Calculated properties

* InSb3S6 (Cmc21): r²SCAN+rVV10 electron effective mass 0.70 m_e
* Mg2CdBr6·12H2O (R-3): r²SCAN+rVV10 shifted to the HSE06 gap refractive index at 589 nm (across c) 1.68, refractive index at 589 nm (along c) 1.66
* RbNiCrF6 (P312): r²SCAN+U electron effective mass 18.00 m_e
* Ag5Al2F12 (C2/m): DFT-r2SCAN magnetic moment 0.0 μB/atom
* Sb4As2Se3 (C2/m): r²SCAN+rVV10 electrons per atom (filled shells, Sb 5s) 1.9, band centre from the Fermi level (filled shells, Sb 5s) -9.03 eV, electrons per atom (filled shells, Sb 5p) 2.7, electrons per atom (filled shells, As 4s) 1.8, band centre from the Fermi level (filled shells, As 4s) -10.67 eV, electrons per atom (filled shells, As 4p) 3.5
* LaScCu2As4 (P4mm): DFT-r2SCAN reflectance (450 nm) 48 %, reflectance (550 nm) 46 %, reflectance (633 nm) 46 %, reflectance (650 nm) 47 %
* 1T-SiTe2 (P-3m1): r²SCAN+rVV10 electrons per atom (filled shells, Si 3p) 2.6, electrons per atom (filled shells, Te 5s) 1.8, band centre from the Fermi level (filled shells, Te 5s) -10.91 eV, electrons per atom (filled shells, Te 5p) 4.1, band centre from the Fermi level (filled shells, Te 5p) -2.65 eV
* GaAl7N8 (Cm): DFT-HSE06 theoretical band gap with spin-orbit coupling 5.23 eV
* BiMgMn2O6 (R3): DFT-HSE06 theoretical gap of one spin 3.73 eV
* Nb3S5 (P1): DFT-r2SCAN mean Bader basin volume (Nb) 13.0 Å³, mean Bader basin volume (S) 21.6 Å³
* K3LiMo2O8 (P-3m1): DFT-HSE06 theoretical least direct gap 6.01 eV, theoretical band gap with spin-orbit coupling 5.94 eV
* RhIrGa4 (I41/amd): DFT-r2SCAN mean interband ε2 from 800 to 2500 nm 26
* Sc2HfZr6 (C2/m): DFT-r2SCAN volume 24 Å³/atom
* ScHf (Pmmn): DFT-r2SCAN plasma frequency 3.18 eV, rms Fermi velocity 2.48 ×10⁵ m/s, resistivity times mean free path 13.3 ×10⁻¹⁶ Ω m², lowest plasma frequency 2.90 eV, highest plasma frequency 3.32 eV, resistivity times mean free path along best axis 11.5 ×10⁻¹⁶ Ω m²
* LaAu5Ge2 (Immm): DFT-r2SCAN volume 20 Å³/atom
* Ca7TiN6 (Ibam): r²SCAN + spin-orbit coupling valence spin splitting 0.00 meV, valence spin splitting coefficient α 0.00 eV Å, conduction spin splitting 0.00 meV, conduction spin splitting coefficient α 0.00 eV Å
* Cs2OsF6 (P-3m1): DFT-r2SCAN field gradient Vzz (Cs) -1.75 ×10²¹ V/m², field gradient's asymmetry (Cs) 0.81, quadrupole coupling size (Cs) 0.146 MHz, highest NQR line (Cs) 0.029 MHz, field gradient Vzz (F) 13.9 ×10²¹ V/m², field gradient's asymmetry (F) 0.36
* Lu (R-3m): DFT-r2SCAN magnetic moment 0.0 μB/atom
* AcOBr (P4/nmm): DFT-r2SCAN shear modulus 31.2 GPa, Young's modulus 78.6 GPa, Poisson ratio 0.26, density 7.61 g/cm³, hydrostatic bulk modulus 49.3 GPa, universal anisotropy index 1.3 [experimental value: density = 7.89 g/cm³ (298 K)]
* BaHf2CuAs4 (Cmcm): DFT-r2SCAN resistivity times mean free path along worst axis 63.7 ×10⁻¹⁶ Ω m²
* CuMn5O12 (C2/m): r²SCAN+U+rVV10 shifted to the HSE06 gap refractive index at long wavelengths 2.67, electronic permittivity 7.11, refractive index at 589 nm 3.02, birefringence at long wavelengths 0.626, birefringence at 589 nm 0.839, onset of direct absorption at 1 per μm 1.78 eV
* PrPtSn (P-62m): DFT-r2SCAN volume 23 Å³/atom
* La6FePd2 (P21/c): DFT-r2SCAN volume 30 Å³/atom
* C7H7BrN2O (P-1): r²SCAN+rVV10 electron density of states mass 3.2 m_e, effective density of conduction states at 300 K 1.4e+20 per cm³, distance to the next conduction band 0.36 eV, hole mass 8.3 m_e, hole density of states mass 8.5 m_e, effective density of valence states at 300 K 6.2e+20 per cm³
* Hf2Mn3Si4 (P21/c): DFT-r2SCAN states at the Fermi level per eV per atom of its element (Hf 5d) 0.67, states at the Fermi level per eV per atom of its element (Mn 3d) 0.63, states at the Fermi level per eV per atom of its element (Si 3p) 0.17
* BaHTe (R3m): r²SCAN+rVV10 shifted to the HSE06 gap refractive index at 589 nm (across c) 2.52, refractive index at 589 nm (along c) 2.61
* K2MgU3O11 (R-3c): DFT-r2SCAN theoretical band gap 2.0 eV
* YRuGa (Pnma): DFT-r2SCAN interband ε2 (3 eV) 14, interband ε2 (5 eV) 7.3
* Zr4NbAu3 (P4/mmm): DFT-r2SCAN width of hyperbolic range 0.00 eV, mean interband ε2 from 800 to 2500 nm 52
* Pd5Ag6 (C2/m): DFT-r2SCAN electrons per atom (filled shells, Pd 4d) 9.5, band centre from the Fermi level (filled shells, Pd 4d) -2.06 eV, electrons per atom (filled shells, Ag 4d) 9.9, band centre from the Fermi level (filled shells, Ag 4d) -4.24 eV
* Tl5CoCl8 (I-4m2): r²SCAN+U+rVV10 mean Bader charge (Tl) 0.74 e, mean Bader charge (Co) 1.38 e, mean Bader charge (Cl) -0.63 e
* Mg4NiSn (Immm): DFT-r2SCAN states at Fermi level with spin-orbit coupling 0.25 per eV per atom